DFT results

crystal  case  theory  remark  minimum P-Co distance from the solute [angstrom]  minimum P-Ta distance from the solute [angstrom]  minimum P-Si distance from the solute [angstrom]  net Bader charge of the P solute [e]  P solute Voronoi volume [Å3]
P-substituted Si site at the coincidence heterointerface of Si-terminated CoSi2(111) with body-centered cubic Ta(110)  most stable site, one solute atom per 1.22 nm², matched at 5:8 surface cells, rotated by 24.7°, Ta strained by 0.5% and -1.5%  r²SCAN  an idealized interface, with no sites tried inside the Ta  2.11  2.38  2.52  -0.76  13.3